First-principles data

TiV<sub>2</sub>MoO<sub>6</sub> (R3, no. 146) was studied in r2SCAN+U, where its hydrostatic pressure coefficient of the energy gap equals -4.0 meV/GPa, its theoretical hydrostatic deformation potential of the gap (dE_g/dlnV) equals 0.82 eV, its theoretical volume deformation potential of the minimum direct band gap equals 1.03 eV, its d ln M/d ln V equals 0.46 and its bulk modulus equals 204 GPa.